DFT results

A V(Pd)⁰ center (4-fold site) in Pd2Si (Pnma, no. 62) (24-atom cell) was studied in LAK, where its density of electronic states g(E) within roughly 0.4 eV on either side of the Fermi level equals 0.197 states/eV per atom.